Computed values

With r2SCAN with HSE06 band edges, we obtain for Tb_Cd in CdK₂O₆Se₂ in R3̄m, #166 (at the allowed chemical potentials that minimize its formation energy) a formation energy E_f of the defect with charge +1 for a Fermi level at the top of the valence band of -1.96 eV, a formation energy E_f of the defect with charge 0 for a Fermi level at the top of the valence band of 2.63 eV and a formation energy E_f of the defect with charge -1 for a Fermi level at the top of the valence band of 6.53 eV. Calculations on La3Cu4P4O2 in I4/mmm with r2SCAN yield a mean atomic volume of 16.9 Å3/atom. With r2SCAN, we obtain for Al on Ti's site next to F on O's site in anatase TiO2 in I41/amd a ΔE relative to the closest pair (lowest found, q = 0, d = 3.87 Å) of 0.18 eV, a ΔE relative to the closest pair (lowest found, q = 0, d = 4.24 Å) of 0.19 eV and a ΔE relative to the closest pair (lowest found, q = 0, d = 4.27 Å) of 0.19 eV. Calculations on Hᵢ–N_O in rutile tin dioxide in P4₂/mnm, #136 with r2SCAN yield a charge-state transition level (2+/+) referenced to the VBM of -0.58 eV and a charge-state transition level (+/0) referenced to the VBM of -0.24 eV. Calculations on Hᵢ–N_O in IGZO in P2/m, #10 (alloy with ordered site occupancy) with HSE06 (remark: N_O–H_i(+5) may not be converged) yield a metastable charge-state transition level (5+/4+) referenced to the VBM of 0.89 eV and a metastable charge-state transition level (5+/4+) under the CBM of 2.10 eV. With r2SCAN, we obtain for the (001) surface of La₂N₃Rh in Immm, #71 (terminated by half a layer of RhN, with La beneath) a surface energy γ of 1.14 J/m2. Calculations on AgBSe₂ in P2₁, #4 with r2SCAN+rVV10 yield an energy cost of exfoliation per unit area (ΔE_exf) of 18.2 meV Å⁻², a per-atom exfoliation energy of 71 meV atom⁻¹, a monolayer IP of 5.76 eV and an electron affinity of the monolayer of 4.10 eV. With r2SCAN with HSE06 band edges, we obtain for N on O's site in Mg6ZrO8 in Fm-3m (site 8c at 0.25 0.25 0.25, in the growth that favours it most) (remark: The perfect crystal gains by a distortion that a defect or a carrier set off in another calculation, so it is probably unstable at 0 K, and these numbers are for the undistorted form) a midgap formation energy of 1.71 eV. Calculations on V_O in sinoite (disilicon dinitride oxide) with PBE0 yield a metastable charge-state transition level (2+/+) referenced to the VBM of 2.07 eV and a metastable charge-state transition level (+/0) referenced to the VBM of 1.37 eV. With r2SCAN+rVV10, we obtain for the (111̄) surface of Ag₂Ga₂SeTe₃ in C2, #5 (GaTe-terminated, with AgTe beneath and, on the other side, Se-terminated, with AgGa beneath) an averaged surface energy E_surf of 0.41 J/m2 and an isotropic part of the mean tensile surface stress of 0.7 N/m. Calculations on the (101̄0) surface of silver fluoride in P6₃/mmc, #194 (terminated by half a layer of F, with Ag beneath) with r2SCAN yield a computed surface band gap of 0.24 eV. With r2SCAN, we obtain for the (101) surface of Ba₄CaMg in P4/mmm, #123 (Ba-terminated, with Ba and CaMg beneath) a work function of 2.39 eV.